Crystal, Space group, Method, ΔHf [eV/atom]
Li4PdZnGe2, P-4m2, r2SCAN meta-GGA, -0.47